DFT results

formula, symmetry, functional, remark, ΔE_mix vs. Fm3̄m Sr₂AlTaO₆ and Fm3̄m Ca₂AlTaO₆ [meV atom⁻¹]
Al1 Ca1 O6 Sr1 Ta1, F4̄3m, BLYP, doubtful: it includes the strain energy of another functional's geometry, 3.184